ordered RbGa0.5Al0.5Sn2 (#4) / AMSET without the carriers' screening of phonons (r²SCAN's bands fitted to HSE06's, with spin-orbit coupling) / mobility of holes at 600 K by AMSET 88 cm²/(V s) / Seebeck coefficient with 10¹⁹ holes per cm³ at 600 K by AMSET 420 μV/K / mobility of holes at 600 K by AMSET along the second-best axis 60 cm²/(V s) / rate at which polar phonons scatter holes in the pure crystal at 600 K 24.3 per ps / share of polar phonons in the pure crystal's scattering of holes at 600 K 74 % / conductivity with 10¹⁹ holes per cm³ at 600 K by AMSET 111 S/cm
CuZnAuSiTe4 (#82), temperature: 600, bands: hse06, carriers: holes, doping: 19 / AMSET without the carriers' screening of phonons (r²SCAN's bands fitted to HSE06's, with spin-orbit coupling) / mobility of holes at 600 K by AMSET 71 cm²/(V s) / mobility of holes at 600 K by AMSET along the second-best axis 65 cm²/(V s) / share of polar phonons in the pure crystal's scattering of holes at 600 K 92 % / rate at which polar phonons scatter holes in the pure crystal at 600 K 44.4 per ps / mobility with 10¹⁹ holes per cm³ at 600 K by AMSET 56 cm²/(V s) / conductivity with 10¹⁹ holes per cm³ at 600 K by AMSET 90 S/cm
Sr2CdSb2 (#36), temperature: 600, bands: hse06, carriers: holes, doping: 19 / AMSET without the carriers' screening of phonons (r²SCAN's bands fitted to HSE06's, with spin-orbit coupling) / mobility of holes at 600 K by AMSET 32 cm²/(V s) / mobility of holes at 600 K by AMSET along the second-best axis 31 cm²/(V s) / share of polar phonons in the pure crystal's scattering of holes at 600 K 96 % / rate at which polar phonons scatter holes in the pure crystal at 600 K 113.5 per ps / mobility with 10¹⁹ holes per cm³ at 600 K by AMSET 30 cm²/(V s) / conductivity with 10¹⁹ holes per cm³ at 600 K by AMSET 47 S/cm